## Hf2 O8 V1 W1 in C222, #21
GGA-PBEsol results
mass density: 7.724 g/cm3
mean nearest-neighbour distance: 1.977 Å
unit cell dimension a: 5.538 Å
b-axis length: 10.10 Å
lattice constant c: 5.533 Å
mean nearest-neighbour (NN) distance of hafnium for a coordination number of 6: 2.063 Å

## Cd1 Na4 S4 Zn1 in I222, #23
GGA-PBEsol results
mass density: 2.989 g/cm3
mean nearest-neighbour distance: 2.531 Å
unit cell dimension a: 6.181 Å
b-axis length: 6.568 Å
lattice constant c: 10.89 Å
mean nearest-neighbour (NN) distance of zinc for a coordination number of 4: 2.366 Å

## Ba2 O6 Sn1 Zr1 in Fm-3m, #225
GGA-PBEsol results
mass density: 6.726 g/cm3
mean nearest-neighbour distance: 2.246 Å
unit cell dimension a: 8.307 Å
mean nearest-neighbour (NN) distance of zirconium for a coordination number of 6: 2.082 Å
mean nearest-neighbour (NN) distance of tin for a coordination number of 6: 2.071 Å

## Mo1 Pt3 S1 Se4 Te3 in Pm, #6
rev-vdW-DF2 results
mass density: 8.768 g/cm3
mean nearest-neighbour distance: 2.555 Å
unit cell dimension a: 6.343 Å
b-axis length: 3.493 Å
lattice constant c: 12.07 Å
conventional-cell β: 91.09 degrees

## Al1 Ga1 In2 O6 in R3, #146
GGA-PBEsol results
mass density: 6.440 g/cm3
mean nearest-neighbour distance: 1.977 Å
unit cell dimension a: 5.236 Å
lattice constant c: 13.76 Å
mean nearest-neighbour (NN) distance of aluminum for a coordination number of 6: 1.949 Å
mean nearest-neighbour (NN) distance of gallium for a coordination number of 6: 2.035 Å

## In2 N3 P3 Sc3 Y1 in C2/m, #12
GGA-PBEsol results
mass density: 4.714 g/cm3
mean nearest-neighbour distance: 2.197 Å
unit cell dimension a: 11.49 Å
b-axis length: 5.111 Å
lattice constant c: 7.203 Å
conventional-cell β: 101.5 degrees

## Ge1 N8 Si2 Sn1 Zr2 in Pm, #6
GGA-PBEsol results
mass density: 4.683 g/cm3
mean nearest-neighbour distance: 1.852 Å
unit cell dimension a: 8.272 Å
b-axis length: 3.178 Å
lattice constant c: 8.337 Å
conventional-cell β: 118.7 degrees

## B4 Co4 Fe3 Mn1 in Amm2, #38
GGA-PBEsol results
mass density: 8.176 g/cm3
mean nearest-neighbour distance: 2.099 Å
unit cell dimension a: 4.104 Å
b-axis length: 7.171 Å
lattice constant c: 6.921 Å
mean nearest-neighbour (NN) distance of iron for a coordination number of 15: 2.443 Å

## SiC (silicon carbide) in Ama2, #40
GGA-PBE results
mass density: 2.934 g/cm3
mean nearest-neighbour distance: 1.723 Å
unit cell dimension a: 2.926 Å
b-axis length: 9.137 Å
lattice constant c: 6.791 Å
mean nearest-neighbour (NN) distance of carbon for a coordination number of 4: 1.829 Å
experiment: SiC (6H, P63mc): density 3.21 g/cm³

## Bi2 Ge2 S1 Se1 Te3 in Cm, #8
GGA-PBEsol results
mass density: 6.740 g/cm3
mean nearest-neighbour distance: 2.727 Å
unit cell dimension a: 13.15 Å
b-axis length: 5.925 Å
lattice constant c: 9.366 Å
conventional-cell β: 134.5 degrees

## Al1 Cu1 Hf2 O6 in R3, #146
GGA-PBE results
mass density: 7.998 g/cm3
mean nearest-neighbour distance: 1.989 Å
unit cell dimension a: 5.323 Å
lattice constant c: 13.80 Å
mean nearest-neighbour (NN) distance of hafnium for a coordination number of 6: 2.117 Å

## Nb2O5 (niobium pentoxide) in Pbam, #55
GGA-PBE results
mass density: 3.533 g/cm3
mean nearest-neighbour distance: 1.855 Å
unit cell dimension a: 5.740 Å
b-axis length: 12.13 Å
lattice constant c: 3.588 Å
mean nearest-neighbour (NN) distance of niobium for a coordination number of 5: 1.940 Å
experiment: Nb2O5 (monoclinic): density 4.6 g/cm³